DFT results

[DFT (r2SCAN)] NaRuP2O7 [C2, #5]: energy above the convex hull = 35 meV per atom, cohesive energy = 5.12 eV atom⁻¹, ρ_calc = 4.02 g/cm³
[r2SCAN+rVV10] ordered AgInTe1.5S0.5 [C2, #5]: hydrostatic bulk modulus = 43.8 GPa